Computed values

compound  system  method  remark  log10 of the reactive sticking coefficient at 300 °C, neglecting site blocking by the layer
dissociation of adsorbed CH3CH2I into adsorbed CH2CH2I and H on F-precovered Mo(110) (10.7 F atoms per nm²)  supercell area of 1.12 nm²  harmonic transition-state theory on optB88-vdW//rev-vdW-DF2  the same calculation in rev-vdW-DF2 missed its lab check on clean surfaces' barriers; the layer has a lower arrangement that the search missed; the barrier may be too high, as the path starts above the reactants' lowest state; the layer rearranges into a higher form than its reference, and a lower one may exist; any barrier to entering the layer is left out  -3.6